DFT results

DFT-HSE06 run on ferroelectric orthorhombic hafnia, Mg–Ta complex (MgHf–TaHf) finished: (-1/-2) thermodynamic transition level above the valence band edge = 5.00 eV, (-1/-2) thermodynamic transition level below the conduction band edge = 1.08 eV
DFT-HSE06 run on red zinc diphosphide, S substitutional on P (SP), site 8b at 0.01 0.02 0.37 finished: (+1/0) thermodynamic transition level above the valence band edge = 1.62 eV, (+1/0) thermodynamic transition level below the conduction band edge = 0.52 eV, (0/-1) thermodynamic transition level above the valence band edge = 1.71 eV, (0/-1) thermodynamic transition level below the conduction band edge = 0.44 eV
DFT-HSE06 run on GaInCu2O4 (space group P-3m1, trigonal), Sn substitutional on In (SnIn) finished: (+1/0) thermodynamic transition level above the valence band edge = 1.79 eV, (+1/0) thermodynamic transition level below the conduction band edge = 0.07 eV
r2SCAN with HSE06 band edges run on Zn2Si2AsP3 (space group C2, monoclinic), Al substitutional on Zn (AlZn) finished: (+1/0) thermodynamic transition level above the valence band edge = 1.86 eV, (+1/0) thermodynamic transition level below the conduction band edge = 0.04 eV
r2SCAN+rVV10 with HSE06 band edges run on rock-salt strontium telluride (space group Fm-3m, cubic), Y substitutional on Sr (YSr) (remark: further charges may be stable) finished: (+1/0) thermodynamic transition level above the valence band edge = 2.30 eV, (+1/0) thermodynamic transition level below the conduction band edge = 0.15 eV
PBE0 run on monoclinic zirconium dioxide, Al substitutional on Zr (AlZr) finished: (0/-1) thermodynamic transition level above the valence band edge = 1.30 eV
DD-RSH-CAM run on Bi2Ca6AsP (space group P2_1/c, monoclinic), Bi vacancy (VBi) finished: (+3/+2) thermodynamic transition level above the valence band edge = 0.50 eV, (+3/+2) thermodynamic transition level below the conduction band edge = 0.98 eV, (+2/+1) thermodynamic transition level above the valence band edge = 0.78 eV, (+2/+1) thermodynamic transition level below the conduction band edge = 0.71 eV, (+1/0) thermodynamic transition level above the valence band edge = 1.49 eV, (+1/0) thermodynamic transition level below the conduction band edge = 0.00 eV
r2SCAN+rVV10 with HSE06 band edges run on AlIn3As4 (space group P-43m, cubic), Si substitutional on Al (SiAl) (remark: further charges may be stable) finished: (+1/0) thermodynamic transition level above the valence band edge = 1.03 eV, (+1/0) thermodynamic transition level below the conduction band edge = 0.01 eV